Formula  Space group  Case  Functional  Remark  Result  experimental value
famatinite-type Cu3SbSe4  -  -  DFT (r2SCAN)  -  a-axis length 5.664 angstrom; lattice parameter c 11.29 angstrom; calculated density 5.759 g cm⁻³; average nearest-neighbor distance 2.426 angstrom; shortest center-to-vertex distance in the Se coordination polyhedron 2.399 angstrom; d_max from Se to its first coordination shell 2.610 angstrom  a = 5.654, c = 11.256 Å (tetragonal), density 5.82 g/cm³ (permingeatite, calculated from X-ray cell)
baddeleyite (zirconium dioxide)  -  -4.5% strain along [001], no Poisson relaxation  DFT (r2SCAN)  -  strain energy 16.59 meV atom⁻¹; tension-positive uniaxial stress -9.484 GPa  -
intermetallic Co2Pt2PdNi  #99  -  DFT (LDA)  -  net magnetization 0.9 μ_B/atom  -
alpha-nickel molybdate  -  (100) in-plane biaxial strain of +2.4%  hybrid DFT (HSE06)  -  average volume per atom 13 A^3/atom  -
Cu3AgZn2Si2Se8  #5  -  MS-PBEl  doubtful: it includes the strain energy of another functional's geometry  heat of formation -0.3 eV atom⁻¹  -
NaLaTi2O6 (sodium lanthanum titanate)  #123  under an applied pressure of 10 GPa  DFT-PBEsol  -  average volume per atom 11 A^3/atom  -
C14H14I2N2OZn  #2  -  HSE06+D3  -  computed lowest direct bandgap 2.902 eV  -
VS2  P-6m2  -  HSE06+D3(BJ)  doubtful  computed band-gap energy 0.7 eV  -
intermetallic TiNbRu2Co2  #44  (010) in-plane biaxial strain of +2.25%  DFT-PBEsol  -  computed band-gap energy 0.0 eV  -
intermetallic Ni3In  #194  without spin polarization  DFT-PBEsol  -  average volume per atom 12 A^3/atom  -
SnPS3  R-3  -  r2SCAN+rVV10  -  effective mass of electrons 0.94 m_e  -
CuSiF6  P-31c  on the lattice of CuGeF6  DFT (r2SCAN)  -  largest single-site spin moment (m_max) 0.834 μ_B  -
barium magnesium fluoride (BaMgF2)  #166  -  DFT (LDA)  without LO-TO splitting  highest Γ-point phonon frequency 381 1/cm  -
Sr2SiS4  P21/m  -  DFT-PBEsol  -  hole effective mass (harmonic mean over directions) 0.736 m_e; VRH shear modulus G 18.73 GPa; isotropic Young's modulus in the Voigt–Reuss–Hill (VRH) scheme 48.47 GPa; Poisson's ratio (Hill) 0.294; longitudinal sound speed in the polycrystalline material 4.397 km/s  -
intermetallic Ti2FePt9  #123  -  DFT-PBEsol  not the ground state  incompressibility 264 GPa  -
Fe3AlGe2  P6/mmm  spins ferromagnetic  DFT-PBEsol  -  heat of formation -0.2 eV atom⁻¹  -
strontium mercury germanide (SrHg4Ge3)  #123  -  optB88-vdW  -  DOS near EF (about ±0.2 eV) 0.282 states/eV per atom  -
intermetallic Ti2Ni4CdGa  #123  cell parameters taken from Ti2Ni4InGa  DFT (r2SCAN)  -  DOS near EF (about ±0.2 eV) 1.060 states/eV per atom  -
silver zinc telluride (AgZnTe2)  #122  -1.5% [110] uniaxial strain  DFT (r2SCAN)  -  a-axis length 6.229 angstrom; lattice parameter c 12.22 angstrom; calculated density 6.002 g cm⁻³; average nearest-neighbor distance 2.654 angstrom; shortest center-to-vertex distance in the Te coordination polyhedron 2.628 angstrom; d_max from Te to its first coordination shell 2.734 angstrom  -
Nb5Pb  Cmmm  +3.6% shear strain between [001] and [100]  DFT-PBEsol  -  computed band-gap energy 0.0 eV  -
SrZnSi2O6  #148  cell parameters taken from SrZnC2O6  hybrid DFT (HSE06)  -  computed lowest direct bandgap 6.393 eV; hole effective mass (harmonic mean over directions) 1.765 m_e  -
ordered Si0.5Ge0.375Sn0.125  #38  under an applied pressure of 1 GPa  PET-MAD-S 1.6 (machine-learned potential)  -  average volume per atom 23 A^3/atom  -
Cs2AsGeH  #11  -  r2SCAN+rVV10  -  average volume per atom 31 A^3/atom  -
Sb2S3  -  sheet, on the lattice of Sb2Se3  DFT (r2SCAN)  -  average nearest-neighbor distance 2.507 angstrom; thickness t measured between outermost atomic centres 4.828 angstrom; mean first-shell distance at the S site 2.792 angstrom  -